First-principles data

compound & symmetry & case & method & calculated band gap [eV] \\
\hline
tetragonal ordered Si$_{0.5}$Ge$_{0.5}$O$_{2}$ & I4$_{1}$md, tetragonal & ε_[001] = -2%, uniaxial & HSE06@PBE & 5.3 \\
SnGe2Te3 & P-3m1 & - & HSE06 & 0.3 \\